DFT results

r2SCAN+rVV10 run on trigonal Ba3Fe2O9Sc [P-3m1, no. 164], V_Fe (q = 0) center, calculated in a cell of 30 atoms finished: N(E) within ~0.4 eV of E_F = 0.233 states/eV per atom, spin polarization near the Fermi level = -81.56 %, net spin magnetic moment per cell = 12 μ_B, maximum site-projected spin moment = 2.402 μ_B
DFT (PBEsol) run on rhombohedral Al2NiSr(11-20) surface [R3m, no. 160], 8.4 Å thin film (remark: doubtful) finished: N(E) within ~0.2 eV of E_F = 0.629 states/eV per atom
r2SCAN+rVV10 run on IrCoGe4 [P4/mmm], (101) surface, 6.6 Å film finished: N(E) within ~0.2 eV of E_F = 0.508 states/eV per atom
HSE03 run on ScPdSn [P-62c] (remark: doubtful) finished: N(E) within ~0.4 eV of E_F = 0.353 states/eV per atom
SCAN+rVV10 run on Sr2PdAuIn4 [Amm2], Pt substituting for Pd, 1 in 4 finished: N(E) within ~0.4 eV of E_F = 0.382 states/eV per atom
r2SCAN-L run on triclinic As2In7P5 [P1, no. 1], V_P (q = 0) center (site 1 of 5), 28-atom cell, chemical potentials of the pure elements (remark: doubtful: it includes the strain energy of another functional's geometry) finished: formation enthalpy = 2.61 eV
HSEsol run on trigonal Ca2CdO3 [P-3m1, no. 164] finished: calculated direct gap E_g,dir = 4.033 eV
r2SCAN meta-GGA run on tetragonal Co3ScTi2 [P4/mmm, no. 123] finished: cell parameter a = 3.026 Å, c-axis lattice parameter = 9.209 Å
HSE06 hybrid DFT run on monoclinic CrI3Rb(100) surface [C2/m, no. 12], 13.6 Å thin film (remark: doubtful: the cell's symmetry or starting geometry may have kept it from a lower structure) finished: ionization energy = 4.69 eV
HSE06 hybrid DFT run on hexagonal CoNi3(11-20) surface [P-6m2, no. 187], 6.1 Å thin film (remark: doubtful: it includes the strain energy of another functional's geometry) finished: γ_surf = 1.53 J/m2
r2SCAN meta-GGA run on tetragonal HfNbSn(100) surface [I4/mmm, no. 139], 6.0 Å thin film finished: γ_surf = 2.04 J/m2
DFT (PBEsol) run on rhombohedral S3V2(10-11) surface [R-3c, no. 167], 7.0 Å thin film (remark: doubtful) finished: magnetic moment = 0.13 μB per atom
r2SCAN meta-GGA run on monoclinic AgLa2OP2(110) surface [C2/m, no. 12], 12.1 Å thin film finished: E_vac − E_CBM = 2.25 eV
HSE06 hybrid DFT run on orthorhombic Cu2Se3Si [Imm2, no. 44], V_Se (q = 0) center (next to 3 Cu and 1 Si), calculated in a cell of 30 atoms finished: N(E) within ~0.4 eV of E_F = 0.012 states/eV per atom
MACE-MPA-0 (machine-learned potential) run on monoclinic PtSTe [C2/m, no. 12], O_i (q = 0) center, 36-atom cell, chemical potentials of the pure elements (remark: doubtful: it includes the strain energy of another functional's geometry) finished: formation enthalpy = -0.55 eV
r2SCAN+SOC run on monoclinic Cu2RhSe4 [P2/m, no. 10], P_Se center (next to 2 Cu and 2 Rh), 1 of 16 replaced (remark: doubtful: it includes the strain energy of another functional's geometry) finished: substitutional energy = 0.60 eV
r2SCAN+SOC run on rhombohedral Mo4Ta3 [R-3m, no. 166] finished: N(E) within ~0.2 eV of E_F = 0.473 states/eV per atom
PBEsol+DMFT run on CaNbO3 [Pnma], (100) surface, 5.6 Å film finished: calculated band gap E_g = 0.00 eV
HSE06 hybrid DFT run on rhombohedral Au2Bi2InSb(11-20) surface [R3m, no. 160], 7.1 Å thin film (remark: doubtful) finished: N(E) within ~0.2 eV of E_F = 0.332 states/eV per atom
PET-OMAD-S (machine-learned potential) run on ZnInN [P4/nmm] finished: volume = 14.8 Å³ per atom
r2SCAN meta-GGA run on trigonal Ga3Ge2RuSc3 [P31m, no. 157], Ti_Sc center, 1 of 9 replaced finished: substitutional energy = 0.96 eV
PBEsol+DMFT run on D022 Pd3V, Pb_Pd center (site 1 of 2), 1 of 24 replaced finished: maximum long-time d-shell magnetic moment in the paramagnetic phase = 1.421 μ_B, largest instantaneous d-shell magnetic moment = 2.358 μ_B
r2SCAN meta-GGA run on CGaTi2 MAX phase, Mo_Ti center, 1 of 16 replaced finished: substitutional energy = 0.83 eV
r2SCAN meta-GGA run on hexagonal GaLaNi(11-20) surface [P63/mmc, no. 194], 8.5 Å thin film finished: γ_surf = 1.21 J/m2
DFT (PBEsol) run on monoclinic CuLa4O7 [C2/m, no. 12] finished: formation energy from the elements = -3.01 eV per atom
DFT (PBEsol) run on tetragonal CaCoSb2 [P4/nmm, no. 129], Au_Co center, 1 of 8 replaced (remark: doubtful) finished: N(E) within ~0.4 eV of E_F = 0.587 states/eV per atom, net spin magnetic moment per cell = 5.277 μ_B
DFT (PBEsol) run on SrTe2 [I4/mcm], (100) surface, 3.5 Å film finished: γ_surf = 0.53 J/m2
EAM (force field) run on monoclinic AgCu3 [C2/m, no. 12] finished: volume = 13.5 Å³ per atom
rev-vdW-DF2 run on trigonal CGeNbZr(11-20) surface [P-3m1, no. 164], 8.1 Å thin film finished: work function φ = 3.82 eV
MS1 run on CrO2F2 [P21/c], Nb substituting for Cr, 1 in 8 finished: net spin magnetic moment per cell = 1.001 μ_B, maximum site-projected spin moment = 0.507 μ_B
HSE06 hybrid DFT run on monoclinic Co3Ni6Pd(010) surface [P21/m, no. 11], 3.5 Å thin film finished: magnetic moment = 1.18 μB per atom
r2SCAN meta-GGA run on monoclinic Al6AsNP4 [Pm, no. 6], V_P (q = 0) center (site 1 of 4), 24-atom cell, chemical potentials of the pure elements finished: formation enthalpy = 3.57 eV